Computed values

| Crystal | Symmetry | Case | Method | Remark | Result |
|---|---|---|---|---|---|
| GaAl₂As₂Sb | P3m1, no. 156 | neutral Ga antisite on the Al site (Ga_Al) (next to 1 As and 3 Sb), 24-atom simulation cell, with respect to the elemental phases | r2SCAN | - | ΔEf 0.10 eV |
| CaBe2Ge2 | P4/nmm | Zr substituting for Ca, 1 in 8 | PBE | - | substitution energy 0.97 eV |
| In₆AsSb₅ | P4̄m2, no. 115 | Cd at the In position (Cd_In) (site 3 of 3), 1-in-12 replacement | MS2 | - | calculated HOMO-LUMO energy gap ΔEHL 0.000 eV |
| Cs₂AuCuO₂ | C2/m, no. 12 | (010)-oriented surface, 8.7 Å thick layer | PBEsol+U | - | E_vac − E_CBM 1.21 eV |
| Cs₅RbCl₆ | P3̄m1, no. 164 | neutral vacant Cl site (Va_Cl) (site 1 of 3), simulation box of 36 atoms | PBE+D3 | doubtful: the moment doesn't fit the electron count, so bands are partly filled on this k-mesh | calculated widest band gap in the vicinity of the Fermi level 4.337 eV; calculated HOMO-LUMO energy gap ΔEHL 0.000 eV |
| chromium(III) oxide chloride | - | 2D form | PBEsol | - | E_vac − E_CBM 4.91 eV |
| Zn₂SSe | P6₃mc, no. 186 | (101̄0)-oriented surface, 10.3 Å thick layer | HSEsol | - | valence band maximum below the vacuum level 6.27 eV |
| alpha-lithium aluminium oxide | - | (112̄0)-oriented surface, 8.4 Å thick layer | PBEsol | - | valence band maximum below the vacuum level 5.85 eV |
| fluorite-type AuGa₂ | - | (111)-oriented surface, 3.6 Å thick layer | PBE+D3(BJ) | doubtful | mean density of states in a window of roughly ±0.2 eV centred on EF 0.350 states/eV per atom |
| MnFeB₂ | Pmc2₁, no. 26 | (010)-oriented surface, 12.1 Å thick layer | PBE | - | mean density of states in a window of roughly ±0.2 eV centred on EF 0.531 states/eV per atom; DOS spin polarization near EF -28.34 %; maximum local spin moment 2.306 μ_B |
| GeSi₉ | R3m, no. 160 | Ga at the Si position (Ga_Si) (site 5 of 9), 1-in-36 replacement | PBEsol | - | calculated HOMO-LUMO energy gap ΔEHL 0.000 eV |
| BiSbSeTe₂ | R3m, no. 160 | - | LDA | doubtful: the gap is so narrow that the bands may be inverted | mh* (harmonic average over directions) 0.091 m_0 |